Calculated properties

compound & space group & system & functional & remark & result \\
\hline
reaction Ru(Me-amd)2(CO)2* + O* → Ru(Me-amd)(CO)2* + CH3NC(CH3)(O)NCH3* on Ru(0001) & - & Me-amd: N,N'-dimethylacetamidinate & harmonic transition-state theory on RPBE//rev-vdW-DF2 & only an estimate, as no saddle converged & base-10 logarithm of the per-site forward rate constant in s⁻¹ at 200 °C and unit coverages 2.0; base-10 logarithm of the per-site forward rate constant in s⁻¹ at 300 °C and unit coverages 4.1; base-10 logarithm of the per-site forward rate constant in s⁻¹ at 400 °C and unit coverages 5.5; log10 of the reverse rate constant in s⁻¹ at 300 °C, per site at unit coverages 5.8 \\
low-density non-crystalline InGaZnO4 (mass density 5.53 g/cm³) & - & Ga atom (neighbours O at 1.80, 1.91, 1.94 and 1.95 Å; nearest metal Zn at 2.79 Å; 2.25 Å from the defect) at an O vacancy holding two H (charge +1; as two H on metals; the missing O was bonded to 2 In, 1 Ga and 1 Zn; nearest metals Ga at 1.7 Å, Zn at 2.0 Å, In at 2.6 Å, In at 2.9 Å and Ga at 3.1 Å) & HSE06 on r2SCAN geometries & a learned potential made the glass; the structure isn't a minimum in HSE06; this form is never the stable one in HSE06 & s contribution to the local spin moment in the PAW sphere -0.004 electrons; on-site p spin magnetisation within the PAW radius 0.002 electrons; on-site d spin population (PAW sphere) 0.009 electrons \\
N2 on fluorinated monoclinic ZrO2(-111) with 18.0 F/nm² & - & coverage 0.75 per nm², intact & ωB97M-V//r2SCAN+rVV10 & not checked against measurements; the surface is metastable, as it has a lower form & E_ads (negative for stable adsorption) -0.24 eV \\
4H-SiC & P63mc & Cl on C's site, on the hexagonal site of C, net spin 1 μB at charge 0 and 0 μB at charge -1 & HSE06 hybrid DFT & such values missed their lab check & FWHM at 0 K of the luminescence from hole capture by a centre of charge -1 0.48 eV \\
amorphous HfO2 with 6.7 OH/nm² & - & reaction O-[C3H9Si]* + Hf(MeCp)2Me2 → O-Hf(MeCp)2Me* + [C3H9Si]Me (Hf(MeCp)2Me2 = dimethylbis(methylcyclopentadienyl)hafnium) at a full inhibitor layer of (dimethylamino)trimethylsilane (bound by SiMe3(NMe2) + H* → SiC3H9* + C2H7N; 2.5 per nm²), 1.19 nm² cell, gas at 10 Pa & transition-state theory on optB88-vdW//r2SCAN+rVV10 & not checked against measurements; from a constrained structure, not a true saddle; one patch of a glass that a learned potential made; with estimated vibrations & log10 of the forward rate constant from the adsorbed state (s⁻¹) at 250 °C -24.7 \\
low quartz (SiO2) & - & substitutional magnesium impurity at the silicon site neighboring a substitutional aluminum impurity at the silicon site, charge -1, C1 symmetry & HSE06 at r2SCAN's lattice & - & average distance between the defect Al atom and 3 neighboring O atoms 1.708 angstrom; oxygen–oxygen bond distance in the defect centre 1.478 angstrom \\
the product complex of the gas-phase reaction HfCpCl3 + Si(CH3)(OSiH3)3 → Hf(CH3)Cl3 + Si(OSiH3)3(cyclo[CHCHCHCHCH]) & - & singlet; second reactant: a molecular model of a methyl; surface modeled: a low-k organosilicate & ωB97M-V//ωB97X-D3(BJ) & not checked against measurements & ΔH(298 K) relative to separated reactants 125.7 kJ mol⁻¹ \\
the reaction CH4* → CH3* + H* on Mo(110) & - & - & rev-vdW-DF2 & not checked against measurements & energy of reaction with all species adsorbed separately -0.81 eV \\